Computed values

2H-AlN, defect pair of a Hf substitutional on Al and a Hf substitutional on Al, charge -1, spin 1/2, about Cs symmetry, nucleus: Al with 4 N at 1.80 to 1.90 Å, 3.2 Å from the atom with the most spin, mean of 2 alike | PBEsol on HSE06 geometries | ²⁷Al quadrupolar coupling constant: 3.95 MHz | local spin population from Voronoi analysis: 0.003 electrons